Calculated properties

Calculations on Ag4ZnS3 in P21 with r²SCAN+rVV10 yield a cell volume per atom of 18.8 Å^3/atom.

Calculations on GaZr3N5 in P6_3/mmc with r²SCAN yield a magnetization M of 0.00 Bohr magnetons per atom.

Calculations on NiCoSe4 in P2_1/c with GGA-PBEsol yield a volumetric mass density of 7.45 g/cm³, a signed distance to the hull of all other phases (positive above) of 18 meV atom⁻¹ and a density of states at the Fermi level of 0.68 per eV per atom.

Calculations on CoNb4SiTe2Se2 in Ibam with r²SCAN+rVV10 yield a volumetric mass density of 6.45 g/cm³, a signed distance to the hull of all other phases (positive above) of 102 meV atom⁻¹, an E_coh of 5.41 eV per atom and a density of states at the Fermi level of 0.16 per eV per atom.

Calculations on CaPt3P2F2 in C2/m with r²SCAN yield a ΔEf of -1.72 eV per atom.

Calculations on a (100)-oriented NdS2 surface in P2_1/c with r²SCAN+rVV10 yield an E_surf of 0.77 J/m².

Calculations on Mn2HfSe4 in C2/c with r²SCAN+rVV10 yield a volumetric mass density of 6.45 g/cm³, a signed distance to the hull of all other phases (positive above) of 65 meV atom⁻¹ and an E_coh of 4.62 eV per atom.

With r²SCAN, we obtain for ScGaO in R-3m a volumetric mass density of 4.61 g/cm³, a signed distance to the hull of all other phases (positive above) of 194 meV atom⁻¹, an E_coh of 5.41 eV per atom and a density of states at the Fermi level of 0.09 per eV per atom.

With HSE06, we obtain for Rh(NO2)3 in R-3 a calculated direct band gap of 3.58 eV.

With r²SCAN, we obtain for Na2Ca2Nb6W3Te3O36 in P-3m1 a magnetization M of 0.00 Bohr magnetons per atom.

Calculations on La2WO5(O2) in P21 with r²SCAN+rVV10 yield a magnetization M of 0.00 Bohr magnetons per atom.

With r²SCAN, we obtain for ScGe3 in Cmmm a cell volume per atom of 18.5 Å^3/atom.

With HSE06, we obtain for VPS3 in C2/m a calculated direct band gap of 3.17 eV.

With HSE06, we obtain for MnSn(OH)6 in R-3 a calculated E_gap of 3.33 eV.

Calculations on TiCr2Ir3 in C2/m with r²SCAN yield a ΔEf of -0.50 eV per atom.

With r²SCAN+rVV10, we obtain for Al2TiTe5 in P6_3/mmc a cell volume per atom of 27.3 Å^3/atom.

Calculations on GdBrF in P6_3mc with HSE06 yield a calculated direct band gap of 2.28 eV.

With r²SCAN, we obtain for Pb2IrO4 in P42/mbc a cell volume per atom of 16.6 Å^3/atom.

With GGA-PBEsol, we obtain for CoNi in Pnma a volumetric mass density of 9.39 g/cm³, a signed distance to the hull of all other phases (positive above) of 12 meV atom⁻¹ and a density of states at the Fermi level of 1.09 per eV per atom.

Calculations on K2Sr2RuNb3O12 in Cmmm (double counting: following, bands: r2scan, kelvin: 600) with r²SCAN+DMFT at 600 K, paramagnetic yield a DMFT spectral gap in the paramagnetic state of 0.0 eV, a maximum persistent local magnetic moment along one axis in the paramagnetic state (DMFT) of 0.41 Bohr magnetons and a largest DMFT instantaneous on-site magnetic moment (z component) of 1.37 Bohr magnetons.

With r²SCAN, we obtain for AgTiVO5 in Pnma a magnetization M of 0.00 Bohr magnetons per atom.

Calculations on ZrPdB in P321 with r²SCAN yield a cell volume per atom of 13.6 Å^3/atom.

Calculations on FeGaB in I4_1/amd with r²SCAN yield a volumetric mass density of 6.90 g/cm³, a signed distance to the hull of all other phases (positive above) of 31 meV atom⁻¹, an E_coh of 4.71 eV per atom and a density of states at the Fermi level of 0.26 per eV per atom.

With r²SCAN, we obtain for YCo3Ti2N4 in R-3m a ΔEf of -0.82 eV per atom.